r2SCAN+rVV10 run on amorphous Ti56Al44 oxide (remark: a learned potential made the glass; this method failed its lab check; its conductivities tend to be low) finished: thermal conductivity (Allen-Feldman, 100 K) = 0.532 W/(m·K), thermal conductivity (Allen-Feldman, 150 K) = 0.818 W/(m·K), thermal conductivity (Allen-Feldman, 200 K) = 1.03 W/(m·K), thermal conductivity (Allen-Feldman, 250 K) = 1.19 W/(m·K), thermal conductivity (Allen-Feldman, 400 K) = 1.45 W/(m·K), thermal conductivity (Allen-Feldman, 500 K) = 1.54 W/(m·K)